Task: estimate the r²SCAN on r²SCAN+rVV10 geometries result for a C atom (bonded to 2 H, C and P) of intact adsorbed BuPO3H2 on dehydrated amorphous SiO₂ with strained, exposed Si sites and 1.4 free OH/nm² (surface concentration Γ = 0.69 nm⁻²) (remark: one small patch, and a learned potential made the glass; the surface is metastable, as it has a lower form; at best metastable, as a reacted form is lower).
Answer: ground-state Bader charge of C -0.67 e, Bader charge of C with the core hole (hole charge included) -1.40 e and ΔN_Bader of the adsorbate (core-hole state minus ground state, overestimates charge transfer) 0.09